{"compound": "O-site N dopant in a-InGaZnO4", "system": "oxygen site, original nearest neighbors: Ga 1.83 Å, Zn 1.93 Å, Zn 1.96 Å", "method": "DFT-HSE06", "remark": "a learned potential made the glass; not checked against measurements, and a related check on crystals missed; a single hole may be bound too weakly; one site in one model", "(0/-1) thermodynamic transition level below the conduction band edge [eV]": 0.66, "(0/-1) thermodynamic transition level above the valence band edge [eV]": 1.92}